* H-elimination step cyclo[C(CH₂CH)CH(O)CHCHCHCH]* → cyclo[C(CHCH)CH(O)CHCHCHCH]* + H* on an Ru(101̄1) slab: RPBE//rev-vdW-DF2 Ea from the adsorbed reactant 0.31 eV
* the reaction cyclo[C(CH2CH3)(Si)CHCHCHCH]* → (EtCp)* + Si* on Ni/Si-terminated NiSi(010) (axes b < a < c): RPBE//rev-vdW-DF2 Ea from the adsorbed reactant 0.44 eV
* the reaction Me-amd* → CH3NC(CH3)NCH2* + H* on Rh(111), Me-amd: N,N'-dimethylacetamidinate: r2SCAN+rVV10//rev-vdW-DF2 (remark: the same calculation in rev-vdW-DF2 missed its lab check; the slab's lower magnetic state isn't used) Ea from the adsorbed reactant 0.43 eV
* SiHCl₂* → SiCl₂* + H* on Co/Si-terminated CoSi(100): RPBE//rev-vdW-DF2 (remark: the top lies below the separated reactants or products) Ea from the adsorbed reactant 0.19 eV
* breakdown of SiF(CH₃)₂ already adsorbed on iridium (111) into SiFCH₃* and CH₃*: r2SCAN+rVV10//rev-vdW-DF2 (remark: the same calculation in rev-vdW-DF2 missed its lab check) Ea from the adsorbed reactant 0.20 eV
* C₂H₆* → 2 CH₃* on the Si-terminated TiSi(210) surface (b < c < a): r2SCAN+rVV10//rev-vdW-DF2 (remark: the same calculation in rev-vdW-DF2 missed its lab check) Ea from the adsorbed reactant 2.61 eV, saddle-point energy with respect to the gaseous reactant 2.20 eV
* breakdown of Mo(CO)₃ already adsorbed on molybdenum (111) into Mo(CO)₂* and CO*: rev-vdW-DF2 (remark: this method missed its lab check) Ea from the adsorbed reactant 0.19 eV
* N(CH₃)₂* → CH₃NCH₂* + H* on the Si-terminated Mo₃Si(110) surface: RPBE//rev-vdW-DF2 Ea from the adsorbed reactant 1.06 eV
* the reaction Al(CH3)3Cl* → Al(CH3)2Cl* + CH3* on Al/Ni-terminated NiAl(110): optB88-vdW//rev-vdW-DF2 (remark: the same calculation in rev-vdW-DF2 missed its lab check) Ea from the adsorbed reactant 0.21 eV
* reaction Al(iPr-amd)(CH3)2* → Al(iPr-amd)(CH3)* + CH3* on Cu(111), iPr-amd: N,N'-diisopropylacetamidinate: r2SCAN+rVV10//rev-vdW-DF2 (remark: the same calculation in rev-vdW-DF2 missed its lab check) Ea from the adsorbed reactant 0.56 eV, saddle-point energy with respect to the gaseous reactant -0.67 eV
* CH₃C(O)CHC(CH)O* → CH₃C(O)CHC(C)O* + H* on the Si-terminated CoSi₂(111) surface: optB88-vdW//rev-vdW-DF2 (remark: the same calculation in rev-vdW-DF2 missed its lab check; the surface itself rearranges) Ea from the adsorbed reactant 0.96 eV
* isomerization of the cyclic adsorbate cyclo[CCCH₂CH₂CH(O)CH]* to ring-opened CCH₂CH₂CH(O)CHC* on W(110): optB88-vdW//rev-vdW-DF2 (remark: the same calculation in rev-vdW-DF2 missed its lab check) Ea from the adsorbed reactant 0.81 eV
* CH₃CHCH* dissociation to CH₃CCH* + H* at the (0001) surface of cobalt: r2SCAN+rVV10//rev-vdW-DF2 (remark: the same calculation in rev-vdW-DF2 missed its lab check) Ea from the adsorbed reactant 0.09 eV
* reaction Ir(C₂H₄)₂* → Ir(C₂H₄)* + C₂H₄* on Si-terminated IrSi(011) (axes b < a < c): r2SCAN+rVV10//rev-vdW-DF2 (remark: the same calculation in rev-vdW-DF2 missed its lab check; only an estimate, as no saddle converged) Ea from the adsorbed reactant 1.45 eV
* SiH₃F_ads → SiH₃_ads + F_ads on silicon-terminated tetragonal MoSi₂(112): rev-vdW-DF2 (remark: this method missed its lab check) Ea from the adsorbed reactant 0.67 eV, saddle-point energy with respect to the gaseous reactant 0.38 eV
* reaction cyclo[CH(SiCl)CHCHCHCH]* → (Cp)* + SiCl* on Si/Ti-terminated C54-TiSi2(131) (axes a < b < c): rev-vdW-DF2 (remark: this method missed its lab check; an earlier saddle may be higher) Ea from the adsorbed reactant 0.18 eV
* dissociation of adsorbed SiN into adsorbed N and Si on Al-terminated RuAl(100): r2SCAN+rVV10//rev-vdW-DF2 (remark: the same calculation in rev-vdW-DF2 missed its lab check) Ea from the adsorbed reactant 1.28 eV